With r2SCAN+rVV10, we obtain for orthorhombic Ti₃VSi₄ (space group Pmmm) an enthalpy of formation of -0.5 eV/atom.
Calculations on chalcopyrite LiInS₂ with PBE+D3(BJ) (remark: doubtful: it includes the strain energy of another functional's geometry) yield an enthalpy of formation of -1.1 eV/atom.
With PW91, we obtain for rhombohedral ordered ScIn₀.₅Ga₀.₅O₃ (space group R3) (remark: doubtful: it includes the strain energy of another functional's geometry) an enthalpy of formation of -2.6 eV/atom.
With optB88-vdW, we obtain for tetragonal Tl₂BC₂ (space group I4/mmm) (remark: doubtful: it includes the strain energy of another functional's geometry) an enthalpy of formation of 1.1 eV/atom.
With r²SCAN, we obtain for cubic Cs₂RbBiF₆ (space group Fm3̄m) an enthalpy of formation of -2.8 eV/atom.
Calculations on tetragonal BaCuZrO₄ (space group I4mm) with GGA-PBE yield an enthalpy of formation of -2.3 eV/atom.
With GGA-PBEsol, we obtain for tetragonal Ce₂RuFeSi₂ (space group P4̄m2) an enthalpy of formation of -0.7 eV/atom.
Calculations on Al6NP2As3 (space group P3m1) with LDA yield an enthalpy of formation of -0.5 eV/atom.
With r2SCAN+D3(BJ), we obtain for monoclinic ordered SnS₁.₂₅Se₀.₇₅ (space group Pm) (Pm ordered phase, 54% dissimilar pairs) an enthalpy of formation of -0.5 eV/atom.
Calculations on hexagonal LaCeAl₂Sn₂ (space group P6̄m2) with PET-OMat-S (machine-learned potential) yield an enthalpy of formation of -0.5 eV/atom.
Calculations on rhombohedral ordered CdS₀.₈Se₀.₂ (space group R3m) with GGA-PBE yield an enthalpy of formation of -0.6 eV/atom.
Calculations on hexagonal CuMgS₂ (space group P6̄m2) with PBE+D3 (remark: doubtful: it includes the strain energy of another functional's geometry) yield an enthalpy of formation of -0.6 eV/atom.
Calculations on Sn2GeSi3As8 (space group Pm) with GGA-PBEsol yield an enthalpy of formation of 0.1 eV/atom.
With LDA, we obtain for orthorhombic Al₃SbAs₂ (space group Imm2) (remark: doubtful: it includes the strain energy of another functional's geometry) an enthalpy of formation of -0.3 eV/atom.
Calculations on tetragonal Au₄VO₄ (space group I4̄2m) with LDA yield an enthalpy of formation of -0.9 eV/atom.
Calculations on trigonal Ti₃SSe₅ (space group P3m1) with GGA-PBEsol (remark: doubtful: it includes the strain energy of another functional's geometry) yield an enthalpy of formation of -1.2 eV/atom.
With r²SCAN, we obtain for AuGaSeTe (space group P4/mmm) (remark: doubtful: it includes the strain energy of another functional's geometry) an enthalpy of formation of 0.0 eV/atom.
With MACE-MPA-0 (machine-learned potential), we obtain for monoclinic Pd₂IrPtGe₄ (space group Pm) an enthalpy of formation of -0.4 eV/atom.
With GGA-PBEsol, we obtain for In5As3Sb2 (space group Imm2) (remark: doubtful: it includes the strain energy of another functional's geometry) an enthalpy of formation of -0.1 eV/atom.
With MACE-MPA-0 (machine-learned potential), we obtain for monoclinic HfZr₅N₆ (space group C2/m) an enthalpy of formation of -1.8 eV/atom.
With r²SCAN, we obtain for monoclinic VHfS₄ (space group C2/m) (remark: doubtful: it includes the strain energy of another functional's geometry) an enthalpy of formation of -1.4 eV/atom.
With PBE+D3(BJ), we obtain for tetragonal CuInO₂ (space group P4mm) an enthalpy of formation of -0.7 eV/atom.
With LDA, we obtain for tetragonal In₂BP₂Sb (space group I4mm) an enthalpy of formation of 0.5 eV/atom.
With GGA-PBE, we obtain for Ni4GeSi3 (space group R3) an enthalpy of formation of -0.3 eV/atom.